Relaxed structures from a DFT study of Mo substituting for Al at the Σ5 (210)[001] symmetric tilt grain boundary in CsCl-type RuAl

They can include metastable forms and reference structures, such as a clean host or a free molecule. Learned potentials proposed many of the starting structures, and made any amorphous part.

A periodic cell (Al101MoRu102), relaxed in r2SCAN with the first 36 atoms held:
204
Lattice="8.9491 0 0 0 13.3405 0 0 0 23.1187" pbc="T T T"
Al 1.492 8.792 0.239
Al 4.475 8.792 0.239
Al 7.458 8.792 0.239
Ru 0 10.866 0.193
Ru 2.983 10.866 0.193
Ru 5.966 10.866 0.193
Al 1.492 2.019 0.323
Al 4.475 2.019 0.323
Al 7.458 2.019 0.323
Ru 0 4.009 0.529
Ru 2.983 4.009 0.529
Ru 5.966 4.009 0.529
Al 1.492 5.805 1.626
Al 4.475 5.805 1.626
Al 7.458 5.805 1.626
Al 1.492 12.457 1.63
Al 4.475 12.457 1.63
Al 7.458 12.457 1.63
Ru 0 7.885 1.984
Ru 2.983 7.885 1.984
Ru 5.966 7.885 1.984
Al 1.492 3.628 21.249
Al 4.475 3.628 21.249
Al 7.458 3.628 21.249
Ru 0 8.159 21.508
Ru 2.983 8.159 21.508
Ru 5.966 8.159 21.508
Ru 0 1.497 21.608
Ru 2.983 1.497 21.608
Ru 5.966 1.497 21.608
Al 1.492 12.789 22.153
Al 4.475 12.789 22.153
Al 7.458 12.789 22.153
Ru 1.492 6.187 22.344
Ru 4.475 6.187 22.344
Ru 7.458 6.187 22.344
Ru 0.001 1.167 2.054
Ru 2.983 1.167 2.054
Ru 5.966 1.167 2.053
Al 1.492 3.218 2.714
Al 4.475 3.217 2.716
Al 7.458 3.217 2.716
Al 1.492 9.859 2.741
Al 4.474 9.859 2.738
Al 7.459 9.859 2.738
Ru 0.001 5.165 3.464
Ru 2.983 5.165 3.464
Ru 5.966 5.165 3.463
Ru 0.001 11.797 3.457
Ru 2.983 11.797 3.458
Ru 5.966 11.797 3.451
Al 1.492 0.485 4.1
Al 4.475 0.487 4.1
Al 7.457 0.487 4.1
Al 1.492 7.201 4.056
Al 4.471 7.199 4.058
Al 7.461 7.199 4.058
Ru 0.002 2.484 4.706
Ru 2.982 2.484 4.706
Ru 5.966 2.485 4.707
Ru 0 9.17 4.727
Ru 2.984 9.17 4.728
Ru 5.966 9.162 4.717
Al 1.492 4.454 5.449
Al 4.473 4.453 5.446
Al 7.459 4.453 5.445
Al 1.492 11.11 5.508
Al 4.496 11.117 5.493
Al 7.437 11.117 5.492
Ru 5.966 6.498 6.046
Ru 0.002 6.505 6.057
Ru 2.981 6.505 6.057
Ru 0 13.118 6.085
Ru 2.983 13.118 6.086
Ru 5.966 13.134 6.085
Al 1.492 1.806 6.702
Al 4.467 1.805 6.699
Al 7.466 1.805 6.699
Al 1.491 8.495 6.698
Al 4.477 8.492 6.689
Al 7.455 8.492 6.689
Ru 0.001 3.782 7.437
Ru 2.982 3.781 7.437
Ru 5.966 3.772 7.431
Ru 2.988 10.402 7.543
Ru 8.943 10.402 7.543
Ru 5.966 10.389 7.554
Al 1.492 5.792 7.962
Al 4.489 5.777 7.954
Al 7.443 5.778 7.954
Al 4.476 12.477 8.044
Al 7.456 12.478 8.044
Al 1.492 12.468 8.053
Ru 0.001 1.153 8.737
Ru 2.983 1.154 8.738
Ru 5.966 1.167 8.726
Ru 3.008 7.759 8.782
Ru 5.966 7.776 8.788
Ru 8.925 7.758 8.781
Al 1.491 3.085 9.463
Al 4.466 3.088 9.461
Al 7.467 3.087 9.461
Mo 1.491 9.639 9.591
Al 4.472 9.704 9.701
Al 7.46 9.704 9.701
Ru 0.006 5.2 9.954
Ru 2.978 5.2 9.955
Ru 5.967 5.175 9.951
Ru 5.966 11.837 10.05
Ru 2.985 11.832 10.065
Ru 8.948 11.832 10.065
Al 1.492 0.549 10.604
Al 4.489 0.564 10.603
Al 7.443 0.564 10.603
Ru 1.491 7.228 10.78
Ru 4.494 7.162 10.777
Ru 7.438 7.163 10.777
Ru 0 2.471 11.758
Ru 2.983 2.473 11.758
Ru 5.966 2.486 11.763
Al 1.491 4.546 11.799
Al 4.469 4.553 11.798
Al 7.464 4.552 11.799
Al 1.492 11.329 11.898
Al 4.49 11.34 11.9
Al 7.443 11.34 11.9
Ru 5.966 9.344 12.117
Ru -0.001 9.354 12.086
Ru 2.984 9.354 12.085
Al 1.491 0.885 13.199
Al 4.476 0.887 13.199
Al 7.456 0.887 13.199
Al 1.492 7.542 13.193
Al 4.466 7.541 13.184
Al 7.466 7.541 13.185
Ru 0.004 5.458 13.544
Ru 2.98 5.458 13.544
Ru 5.967 5.466 13.535
Ru 2.986 12.179 13.622
Ru 5.966 12.179 13.637
Ru 8.947 12.179 13.622
Al 1.492 3.48 14.298
Al 4.478 3.484 14.294
Al 7.455 3.484 14.294
Al 1.492 10.123 14.283
Al 4.472 10.125 14.288
Al 7.46 10.126 14.288
Ru -0.001 1.547 15.031
Ru 2.983 1.547 15.03
Ru 5.966 1.548 15.03
Ru 0.001 8.175 15.031
Ru 2.983 8.175 15.031
Ru 5.966 8.177 15.025
Al 1.492 6.141 15.621
Al 4.477 6.142 15.616
Al 7.456 6.142 15.616
Al 1.492 12.851 15.662
Al 4.472 12.852 15.667
Al 7.46 12.852 15.667
Ru -0.001 4.175 16.281
Ru 2.985 4.175 16.281
Ru 5.967 4.175 16.281
Ru 0.001 10.853 16.273
Ru 2.983 10.853 16.273
Ru 5.966 10.853 16.275
Al 1.492 8.882 17.014
Al 4.476 8.882 17.012
Al 7.457 8.882 17.012
Al 1.492 2.236 17.086
Al 4.475 2.234 17.086
Al 7.458 2.234 17.086
Ru 0.001 0.211 17.644
Ru 2.982 0.211 17.644
Ru 5.966 0.21 17.644
Ru -0.001 6.835 17.615
Ru 2.985 6.835 17.614
Ru 5.967 6.835 17.613
Al 1.492 4.847 18.262
Al 4.475 4.846 18.262
Al 7.458 4.846 18.262
Al 1.492 11.524 18.263
Al 4.474 11.524 18.264
Al 7.459 11.524 18.264
Ru 0 9.545 19.001
Ru 2.984 9.545 19.001
Ru 5.966 9.546 19.001
Ru 0.001 2.945 19.114
Ru 2.984 2.944 19.114
Ru 5.967 2.944 19.114
Al 1.492 7.519 19.527
Al 4.475 7.52 19.527
Al 7.458 7.52 19.528
Al 1.492 0.861 19.601
Al 4.475 0.861 19.6
Al 7.458 0.861 19.6
Ru 0 12.174 20.287
Ru 2.983 12.174 20.287
Ru 5.967 12.174 20.287
Ru 0 5.553 20.364
Ru 2.983 5.553 20.364
Ru 5.966 5.554 20.364
Al 1.492 10.257 21.023
Al 4.475 10.257 21.023
Al 7.458 10.257 21.023

A periodic cell (Al101MoRu102), relaxed in r2SCAN with the first 36 atoms held:
204
Lattice="8.9491 0 0 0 13.3405 0 0 0 23.1187" pbc="T T T"
Al 1.492 8.792 0.239
Al 4.475 8.792 0.239
Al 7.458 8.792 0.239
Ru 0 10.866 0.193
Ru 2.983 10.866 0.193
Ru 5.966 10.866 0.193
Al 1.492 2.019 0.323
Al 4.475 2.019 0.323
Al 7.458 2.019 0.323
Ru 0 4.009 0.529
Ru 2.983 4.009 0.529
Ru 5.966 4.009 0.529
Al 1.492 5.805 1.626
Al 4.475 5.805 1.626
Al 7.458 5.805 1.626
Al 1.492 12.457 1.63
Al 4.475 12.457 1.63
Al 7.458 12.457 1.63
Ru 0 7.885 1.984
Ru 2.983 7.885 1.984
Ru 5.966 7.885 1.984
Al 1.492 3.628 21.249
Al 4.475 3.628 21.249
Al 7.458 3.628 21.249
Ru 0 8.159 21.508
Ru 2.983 8.159 21.508
Ru 5.966 8.159 21.508
Ru 0 1.497 21.608
Ru 2.983 1.497 21.608
Ru 5.966 1.497 21.608
Al 1.492 12.789 22.153
Al 4.475 12.789 22.153
Al 7.458 12.789 22.153
Ru 1.492 6.187 22.344
Ru 4.475 6.187 22.344
Ru 7.458 6.187 22.344
Ru 0 1.167 2.048
Ru 2.984 1.167 2.048
Ru 5.966 1.168 2.04
Al 1.492 3.214 2.72
Al 4.474 3.217 2.716
Al 7.458 3.217 2.715
Al 1.492 9.857 2.744
Al 4.472 9.86 2.74
Al 7.461 9.86 2.74
Ru 0.001 5.162 3.465
Ru 2.982 5.162 3.465
Ru 5.966 5.163 3.465
Ru 2.986 11.806 3.467
Ru 5.966 11.795 3.452
Ru 8.947 11.806 3.466
Al 1.492 0.497 4.079
Al 4.496 0.502 4.072
Al 7.436 0.501 4.072
Al 1.492 7.199 4.06
Al 4.475 7.193 4.056
Al 7.458 7.194 4.056
Ru 2.986 2.473 4.713
Ru 5.966 2.49 4.708
Ru 8.947 2.472 4.712
Ru 2.991 9.162 4.73
Ru 5.966 9.157 4.717
Ru 8.942 9.162 4.73
Al 4.469 4.449 5.45
Al 7.463 4.449 5.451
Al 1.491 4.452 5.451
Al 1.492 11.082 5.463
Al 4.496 11.101 5.503
Al 7.437 11.101 5.502
Ru 5.966 6.485 6.048
Ru 2.984 6.496 6.052
Ru 8.948 6.496 6.052
Ru 2.986 13.124 6.076
Ru 5.967 13.132 6.08
Ru 8.947 13.123 6.076
Al 1.492 1.834 6.701
Al 4.484 1.822 6.704
Al 7.448 1.823 6.704
Al 1.492 8.474 6.693
Al 4.496 8.462 6.694
Al 7.437 8.462 6.694
Ru 2.986 3.79 7.446
Ru 5.966 3.799 7.442
Ru 8.946 3.79 7.447
Ru 2.986 10.398 7.527
Ru 5.966 10.393 7.546
Ru 8.947 10.399 7.526
Al 1.492 5.822 7.968
Al 4.475 5.824 7.972
Al 7.457 5.824 7.972
Mo 1.491 12.436 8.002
Al 4.491 12.476 8.054
Al 7.442 12.477 8.055
Ru 2.985 1.16 8.73
Ru 5.966 1.168 8.736
Ru 8.948 1.161 8.73
Ru 0.003 7.802 8.808
Ru 2.979 7.802 8.808
Ru 5.966 7.792 8.822
Al 1.492 3.085 9.462
Al 4.489 3.097 9.469
Al 7.443 3.097 9.469
Al 1.491 9.722 9.694
Al 4.476 9.718 9.694
Al 7.456 9.718 9.694
Ru 2.982 5.182 9.949
Ru 0.003 5.182 9.95
Ru 5.966 5.191 9.959
Ru 2.99 11.84 10.079
Ru 5.966 11.836 10.065
Ru 8.942 11.84 10.08
Al 1.491 0.554 10.611
Al 4.484 0.553 10.607
Al 7.449 0.552 10.607
Ru 1.491 7.15 10.796
Ru 4.456 7.154 10.792
Ru 7.475 7.154 10.791
Ru 2.984 2.469 11.741
Ru 8.947 2.469 11.741
Ru 5.966 2.483 11.764
Al 1.492 4.545 11.803
Al 4.47 4.553 11.804
Al 7.462 4.553 11.804
Al 1.492 11.326 11.908
Al 4.492 11.324 11.912
Al 7.439 11.324 11.912
Ru 2.986 9.339 12.084
Ru 5.966 9.329 12.099
Ru 8.945 9.34 12.085
Al 1.491 0.886 13.199
Al 4.476 0.886 13.198
Al 7.455 0.886 13.198
Al 1.492 7.545 13.191
Al 4.474 7.537 13.192
Al 7.459 7.537 13.192
Ru 0.002 5.461 13.547
Ru 2.981 5.461 13.547
Ru 5.966 5.457 13.547
Ru 2.987 12.178 13.622
Ru 5.966 12.174 13.643
Ru 8.945 12.178 13.622
Al 1.492 3.484 14.305
Al 4.475 3.483 14.301
Al 7.457 3.483 14.301
Al 1.492 10.125 14.286
Al 4.471 10.12 14.288
Al 7.461 10.12 14.288
Ru 0 1.546 15.029
Ru 2.982 1.546 15.029
Ru 5.966 1.546 15.031
Ru 0.001 8.176 15.03
Ru 2.983 8.176 15.03
Ru 5.966 8.175 15.03
Al 1.492 6.14 15.622
Al 4.475 6.14 15.621
Al 7.458 6.14 15.621
Al 1.491 12.848 15.662
Al 4.472 12.851 15.669
Al 7.46 12.851 15.669
Ru 0 4.173 16.286
Ru 2.985 4.173 16.286
Ru 5.967 4.172 16.287
Ru 0 10.852 16.275
Ru 2.983 10.852 16.275
Ru 5.966 10.851 16.276
Al 1.492 8.882 17.016
Al 4.475 8.881 17.015
Al 7.458 8.881 17.015
Al 1.492 2.233 17.087
Al 4.474 2.231 17.087
Al 7.458 2.231 17.087
Ru 0.001 0.208 17.645
Ru 2.982 0.208 17.645
Ru 5.966 0.208 17.646
Ru 0 6.834 17.615
Ru 2.984 6.834 17.615
Ru 5.967 6.834 17.615
Al 1.492 4.846 18.264
Al 4.475 4.846 18.265
Al 7.458 4.845 18.265
Al 1.492 11.522 18.265
Al 4.475 11.523 18.265
Al 7.458 11.523 18.265
Ru 0 9.544 19.003
Ru 2.984 9.544 19.003
Ru 5.966 9.544 19.003
Ru 0.001 2.943 19.115
Ru 2.984 2.943 19.115
Ru 5.967 2.942 19.115
Al 1.492 7.519 19.528
Al 4.475 7.518 19.528
Al 7.458 7.518 19.528
Al 1.492 0.86 19.601
Al 4.474 0.86 19.601
Al 7.458 0.86 19.601
Ru 0 12.173 20.288
Ru 2.983 12.173 20.288
Ru 5.966 12.173 20.288
Ru 0.001 5.553 20.365
Ru 2.983 5.553 20.365
Ru 5.966 5.553 20.365
Al 1.492 10.257 21.024
Al 4.475 10.257 21.024
Al 7.458 10.257 21.024

A periodic cell (Al101MoRu102), relaxed in r2SCAN with the first 36 atoms held:
204
Lattice="8.9491 0 0 0 13.3405 0 0 0 23.1187" pbc="T T T"
Al 1.492 8.792 0.239
Al 4.475 8.792 0.239
Al 7.458 8.792 0.239
Ru 0 10.866 0.193
Ru 2.983 10.866 0.193
Ru 5.966 10.866 0.193
Al 1.492 2.019 0.323
Al 4.475 2.019 0.323
Al 7.458 2.019 0.323
Ru 0 4.009 0.529
Ru 2.983 4.009 0.529
Ru 5.966 4.009 0.529
Al 1.492 5.805 1.626
Al 4.475 5.805 1.626
Al 7.458 5.805 1.626
Al 1.492 12.457 1.63
Al 4.475 12.457 1.63
Al 7.458 12.457 1.63
Ru 0 7.885 1.984
Ru 2.983 7.885 1.984
Ru 5.966 7.885 1.984
Al 1.492 3.628 21.249
Al 4.475 3.628 21.249
Al 7.458 3.628 21.249
Ru 0 8.159 21.508
Ru 2.983 8.159 21.508
Ru 5.966 8.159 21.508
Ru 0 1.497 21.608
Ru 2.983 1.497 21.608
Ru 5.966 1.497 21.608
Al 1.492 12.789 22.153
Al 4.475 12.789 22.153
Al 7.458 12.789 22.153
Ru 1.492 6.187 22.344
Ru 4.475 6.187 22.344
Ru 7.458 6.187 22.344
Ru 5.966 1.165 2.05
Ru 0 1.167 2.053
Ru 2.983 1.167 2.053
Al 1.492 3.214 2.722
Al 4.473 3.215 2.715
Al 7.459 3.215 2.715
Al 1.492 9.861 2.734
Al 4.474 9.861 2.737
Al 7.459 9.861 2.737
Ru 5.966 5.168 3.449
Ru 0 5.167 3.459
Ru 2.984 5.167 3.459
Ru 0.001 11.797 3.463
Ru 2.983 11.797 3.463
Ru 5.966 11.796 3.46
Al 1.492 0.49 4.097
Al 4.47 0.488 4.097
Al 7.462 0.488 4.097
Al 1.492 7.195 4.062
Al 4.476 7.198 4.061
Al 7.457 7.198 4.061
Ru 2.988 2.491 4.717
Ru 5.966 2.478 4.701
Ru 8.945 2.491 4.716
Ru 0.003 9.164 4.719
Ru 2.981 9.165 4.719
Ru 5.966 9.167 4.72
Al 1.492 4.46 5.429
Al 4.501 4.465 5.419
Al 7.432 4.465 5.419
Al 1.492 11.109 5.519
Al 4.473 11.103 5.514
Al 7.46 11.103 5.514
Ru 2.984 6.487 6.056
Ru 5.966 6.506 6.055
Ru 8.948 6.486 6.056
Ru 2.986 13.132 6.094
Ru 5.966 13.123 6.077
Ru 8.948 13.132 6.093
Al 1.492 1.8 6.675
Al 4.491 1.808 6.696
Al 7.442 1.807 6.696
Al 1.491 8.482 6.7
Al 4.464 8.481 6.691
Al 7.468 8.481 6.691
Ru 2.987 3.784 7.425
Ru 5.966 3.79 7.436
Ru 8.944 3.784 7.425
Ru -0.001 10.385 7.545
Ru 2.984 10.385 7.545
Ru 5.966 10.37 7.541
Al 1.491 5.825 7.968
Al 4.479 5.818 7.966
Al 7.454 5.818 7.966
Al 1.492 12.445 8.037
Al 4.497 12.437 8.034
Al 7.436 12.437 8.034
Ru 2.986 1.145 8.738
Ru 8.947 1.144 8.739
Ru 5.966 1.156 8.734
Ru 2.984 7.783 8.813
Ru 5.965 7.787 8.794
Ru 8.947 7.783 8.814
Mo 1.491 3.075 9.36
Al 4.487 3.083 9.472
Al 7.446 3.083 9.472
Al 1.492 9.715 9.677
Al 4.473 9.71 9.683
Al 7.459 9.71 9.683
Ru 2.992 5.194 9.95
Ru 5.967 5.181 9.95
Ru 8.942 5.194 9.951
Ru 2.987 11.842 10.051
Ru 5.966 11.825 10.057
Ru 8.945 11.842 10.05
Al 1.492 0.508 10.635
Al 4.495 0.531 10.613
Al 7.438 0.531 10.613
Ru 1.492 7.163 10.798
Ru 4.512 7.167 10.795
Ru 7.418 7.166 10.795
Ru 0.002 2.469 11.74
Ru 2.981 2.469 11.739
Ru 5.966 2.469 11.76
Al 1.492 4.557 11.808
Al 4.476 4.551 11.808
Al 7.456 4.55 11.808
Al 1.491 11.304 11.885
Al 4.472 11.313 11.888
Al 7.461 11.314 11.889
Ru 2.986 9.322 12.093
Ru 5.966 9.328 12.103
Ru 8.946 9.322 12.093
Al 1.492 0.894 13.208
Al 4.474 0.88 13.203
Al 7.458 0.88 13.203
Al 1.492 7.534 13.198
Al 4.474 7.534 13.199
Al 7.459 7.534 13.199
Ru 5.966 5.462 13.549
Ru 0 5.455 13.554
Ru 2.983 5.455 13.554
Ru 0.004 12.174 13.611
Ru 2.979 12.174 13.61
Ru 5.966 12.172 13.61
Al 1.492 3.48 14.308
Al 4.477 3.482 14.308
Al 7.455 3.482 14.308
Al 1.492 10.121 14.28
Al 4.474 10.125 14.283
Al 7.458 10.124 14.283
Ru 2.985 1.544 15.034
Ru 5.966 1.543 15.031
Ru 8.946 1.545 15.034
Ru 0 8.176 15.033
Ru 2.983 8.176 15.033
Ru 5.966 8.177 15.034
Al 1.492 6.14 15.626
Al 4.475 6.14 15.626
Al 7.458 6.14 15.626
Al 1.491 12.846 15.659
Al 4.475 12.844 15.658
Al 7.457 12.844 15.658
Ru 0 4.171 16.289
Ru 2.984 4.171 16.289
Ru 5.967 4.173 16.289
Ru 0.001 10.852 16.27
Ru 2.983 10.852 16.27
Ru 5.966 10.851 16.271
Al 1.492 8.883 17.014
Al 4.474 8.882 17.016
Al 7.458 8.882 17.016
Al 1.492 2.231 17.09
Al 4.476 2.232 17.09
Al 7.456 2.232 17.09
Ru -0.001 0.206 17.642
Ru 2.983 0.206 17.641
Ru 5.966 0.206 17.641
Ru 0.001 6.835 17.617
Ru 2.984 6.835 17.616
Ru 5.967 6.834 17.617
Al 1.492 4.845 18.267
Al 4.475 4.845 18.267
Al 7.459 4.845 18.267
Al 1.492 11.522 18.262
Al 4.475 11.522 18.263
Al 7.458 11.522 18.262
Ru 0.001 9.545 19.002
Ru 2.983 9.545 19.002
Ru 5.967 9.545 19.002
Ru 0.001 2.942 19.116
Ru 2.984 2.942 19.116
Ru 5.967 2.942 19.117
Al 1.492 7.519 19.529
Al 4.474 7.519 19.529
Al 7.458 7.519 19.529
Al 1.492 0.858 19.599
Al 4.475 0.858 19.599
Al 7.458 0.858 19.599
Ru 0 12.173 20.287
Ru 2.983 12.173 20.287
Ru 5.966 12.173 20.287
Ru 0 5.553 20.365
Ru 2.983 5.553 20.365
Ru 5.966 5.553 20.365
Al 1.492 10.257 21.023
Al 4.474 10.257 21.023
Al 7.458 10.257 21.024

A periodic cell (Al101MoRu102), relaxed in r2SCAN with the first 36 atoms held:
204
Lattice="8.9491 0 0 0 13.3405 0 0 0 23.1187" pbc="T T T"
Al 1.492 8.792 0.239
Al 4.475 8.792 0.239
Al 7.458 8.792 0.239
Ru 0 10.866 0.193
Ru 2.983 10.866 0.193
Ru 5.966 10.866 0.193
Al 1.492 2.019 0.323
Al 4.475 2.019 0.323
Al 7.458 2.019 0.323
Ru 0 4.009 0.529
Ru 2.983 4.009 0.529
Ru 5.966 4.009 0.529
Al 1.492 5.805 1.626
Al 4.475 5.805 1.626
Al 7.458 5.805 1.626
Al 1.492 12.457 1.63
Al 4.475 12.457 1.63
Al 7.458 12.457 1.63
Ru 0 7.885 1.984
Ru 2.983 7.885 1.984
Ru 5.966 7.885 1.984
Al 1.492 3.628 21.249
Al 4.475 3.628 21.249
Al 7.458 3.628 21.249
Ru 0 8.159 21.508
Ru 2.983 8.159 21.508
Ru 5.966 8.159 21.508
Ru 0 1.497 21.608
Ru 2.983 1.497 21.608
Ru 5.966 1.497 21.608
Al 1.492 12.789 22.153
Al 4.475 12.789 22.153
Al 7.458 12.789 22.153
Ru 1.492 6.187 22.344
Ru 4.475 6.187 22.344
Ru 7.458 6.187 22.344
Ru 5.966 1.165 2.049
Ru 0.001 1.167 2.054
Ru 2.983 1.167 2.054
Al 1.492 3.217 2.719
Al 4.471 3.219 2.716
Al 7.463 3.219 2.716
Al 4.473 9.86 2.743
Al 7.46 9.86 2.742
Al 1.492 9.855 2.75
Ru 2.988 5.18 3.472
Ru 5.967 5.165 3.457
Ru 8.945 5.179 3.472
Ru 0.001 11.791 3.461
Ru 2.983 11.791 3.46
Ru 5.966 11.794 3.461
Al 1.492 7.21 4.037
Al 4.502 7.214 4.034
Al 7.431 7.214 4.033
Al 1.492 0.49 4.097
Al 4.474 0.482 4.093
Al 7.458 0.482 4.093
Ru 2.993 2.48 4.717
Ru 5.967 2.475 4.699
Ru 8.94 2.48 4.717
Ru -0.001 9.15 4.736
Ru 2.985 9.15 4.736
Ru 5.966 9.173 4.729
Al 1.492 4.415 5.389
Al 4.499 4.446 5.437
Al 7.434 4.446 5.437
Al 1.492 11.104 5.521
Al 4.468 11.099 5.521
Al 7.465 11.098 5.521
Ru 2.987 6.498 6.046
Ru 8.945 6.498 6.046
Ru 5.966 6.506 6.057
Ru 0 13.12 6.078
Ru 2.984 13.12 6.078
Ru 5.967 13.106 6.074
Al 1.492 1.785 6.693
Al 4.501 1.777 6.692
Al 7.432 1.777 6.693
Al 1.492 8.516 6.716
Al 4.487 8.502 6.713
Al 7.445 8.502 6.713
Ru 2.985 3.783 7.423
Ru 5.966 3.786 7.44
Ru 8.948 3.783 7.422
Ru 2.987 10.394 7.561
Ru 5.966 10.401 7.56
Ru 8.946 10.394 7.562
Mo 1.492 5.765 7.887
Al 4.496 5.814 7.983
Al 7.437 5.814 7.982
Al 1.492 12.481 8.043
Al 4.473 12.482 8.043
Al 7.46 12.482 8.043
Ru 0.001 1.176 8.725
Ru 2.983 1.176 8.724
Ru 5.967 1.16 8.735
Ru 0.003 7.769 8.811
Ru 2.979 7.769 8.81
Ru 5.966 7.787 8.823
Al 1.492 3.081 9.481
Al 4.482 3.078 9.471
Al 7.451 3.078 9.47
Al 1.492 9.709 9.692
Al 4.477 9.712 9.698
Al 7.456 9.713 9.699
Ru 2.992 5.168 9.966
Ru 5.967 5.175 9.97
Ru 8.942 5.169 9.966
Ru 0.001 11.838 10.053
Ru 2.983 11.838 10.053
Ru 5.966 11.838 10.055
Al 1.492 0.543 10.593
Al 4.469 0.542 10.595
Al 7.464 0.542 10.595
Ru 1.49 7.151 10.814
Ru 4.491 7.152 10.809
Ru 7.442 7.151 10.809
Ru 5.966 2.46 11.746
Ru 2.984 2.468 11.75
Ru 8.948 2.468 11.751
Al 1.492 4.538 11.817
Al 4.481 4.533 11.821
Al 7.452 4.533 11.82
Al 1.492 11.321 11.889
Al 4.474 11.327 11.89
Al 7.458 11.327 11.89
Ru 2.984 9.33 12.094
Ru 5.966 9.34 12.1
Ru 8.947 9.331 12.094
Al 1.491 0.883 13.192
Al 4.475 0.882 13.194
Al 7.457 0.882 13.194
Al 1.492 7.542 13.205
Al 4.477 7.542 13.201
Al 7.456 7.542 13.202
Ru 2.984 5.46 13.551
Ru 5.966 5.461 13.555
Ru 8.948 5.46 13.551
Ru 0.001 12.174 13.617
Ru 2.982 12.174 13.617
Ru 5.966 12.174 13.619
Al 1.492 3.482 14.311
Al 4.473 3.482 14.315
Al 7.459 3.482 14.315
Al 1.491 10.124 14.281
Al 4.475 10.125 14.281
Al 7.458 10.125 14.281
Ru 0 1.542 15.028
Ru 2.983 1.542 15.027
Ru 5.966 1.543 15.029
Ru 2.984 8.178 15.037
Ru 5.966 8.179 15.039
Ru 8.948 8.178 15.037
Al 1.492 6.14 15.624
Al 4.475 6.14 15.626
Al 7.458 6.14 15.626
Al 1.491 12.847 15.66
Al 4.474 12.847 15.66
Al 7.458 12.847 15.66
Ru 0.001 4.173 16.291
Ru 2.983 4.173 16.291
Ru 5.966 4.173 16.292
Ru 0 10.852 16.272
Ru 2.983 10.851 16.272
Ru 5.966 10.851 16.273
Al 1.492 8.883 17.018
Al 4.474 8.883 17.019
Al 7.458 8.883 17.02
Al 1.492 2.23 17.085
Al 4.474 2.231 17.086
Al 7.458 2.231 17.086
Ru 0 0.207 17.642
Ru 2.983 0.207 17.642
Ru 5.966 0.207 17.641
Ru 0.001 6.834 17.618
Ru 2.983 6.834 17.618
Ru 5.967 6.834 17.618
Al 1.492 4.845 18.269
Al 4.475 4.845 18.268
Al 7.459 4.845 18.268
Al 1.492 11.523 18.263
Al 4.475 11.523 18.263
Al 7.458 11.523 18.263
Ru 0.001 9.546 19.004
Ru 2.983 9.545 19.004
Ru 5.966 9.545 19.005
Ru 0.001 2.941 19.115
Ru 2.984 2.941 19.115
Ru 5.967 2.941 19.115
Al 1.492 7.519 19.53
Al 4.475 7.519 19.529
Al 7.458 7.519 19.529
Al 1.492 0.859 19.599
Al 4.475 0.858 19.599
Al 7.458 0.859 19.599
Ru 0 12.173 20.287
Ru 2.983 12.173 20.287
Ru 5.966 12.173 20.287
Ru 0 5.553 20.366
Ru 2.984 5.553 20.366
Ru 5.967 5.553 20.365
Al 1.492 10.258 21.025
Al 4.475 10.258 21.025
Al 7.458 10.258 21.025
